DFT results

## cubic titanium palladium nickel silicide TiPdNiSi (space group F-43m)
DFT (PBEsol) results
volume per atom: 13 A^3/atom

## ScZrRh2 (space group Fm-3m)
DFT (PBEsol) results
volume per atom: 17 A^3/atom

## trigonal In4Al2PSb5 (space group P3m1), +3% biaxial strain in the (0001) plane, other dimensions held
r2SCAN meta-GGA results
E_strain: 19.60 meV atom⁻¹
average in-plane normal stress (+ tensile, − compressive): 3.088 GPa

## hexagonal copper indium germanide Cu3In2Ge (space group P6/mmm), on the lattice of Ni3In2Ge
r2SCAN meta-GGA results
electronic density of states near the Fermi level (within about 0.2 eV): 0.342 states/eV per atom

## Si3CSn2 (space group Imm2), -0.75% biaxial strain in the (100) plane
mBEEF results
electronic density of states near the Fermi level (within about 0.2 eV): 0.084 states/eV per atom

## tetragonal intermetallic Ti4Pd (space group I4/mmm)
r²SCAN+SOC results
electronic density of states near the Fermi level (within about 0.2 eV): 1.276 states/eV per atom

## c-boron monophosphide, -1% biaxial strain in the (110) plane
DFT-LDA results
computed band gap: 1.1 eV
measured: unstrained BP (adamantine, F-43m): band gap = 2.0 eV (300 K)

## rhombohedral barium strontium bismuth iodide BaSrBiI (space group R3m)
HSE06 hybrid DFT results
volume per atom: 44 A^3/atom

## Ti4RhCu (space group Cmmm)
WC results
volume per atom: 15 A^3/atom

## hexagonal tungsten aluminum boride WAlB4 (space group P6/mmm)
HSE12s results
remark: without LO-TO splitting
highest Γ-point phonon frequency: 953 cm-1

## rhombohedral intermetallic Rh2Cu3 (space group R-3m), +0.5% biaxial strain in the (0001) plane
r2SCAN meta-GGA results
electronic density of states near the Fermi level (within about 0.2 eV): 0.855 states/eV per atom
E_strain: 0.845 meV atom⁻¹
average in-plane normal stress (+ tensile, − compressive): 1.917 GPa

## Hf2TiCoV4Ge4 (space group Amm2), at 5 GPa
r2SCAN meta-GGA results
remark: without LO-TO splitting
highest Γ-point phonon frequency: 347 cm-1

## cubic elemental iron (space group Fm-3m)
PET-OMAD-S (machine-learned potential) results
VRH shear modulus G: 197.7 GPa
E_Hill: 486.3 GPa
C11: 493.4 GPa
C12: 203.8 GPa
C44: 243.5 GPa
Hill-averaged Poisson ratio: 0.230
measured: Fe (Im-3m): Young's modulus = 211.4 GPa (293 K, soft iron); Fe (bcc, Im-3m): shear modulus = 81.6 GPa; Fe (α, Im-3m): Poisson's ratio = 0.28 (293 K)

## monoclinic VSeBr (space group P21/m), at 4 GPa
HSE06+D3 results
computed band gap: 1.0 eV

## NaCaAlH6 (space group F-43m)
r2SCAN meta-GGA results
total (electronic + ionic) dielectric constant: 16

## SnTl2Se2O8 (space group R-3m)
DFT (PBEsol) results
formation enthalpy: -0.9 eV atom⁻¹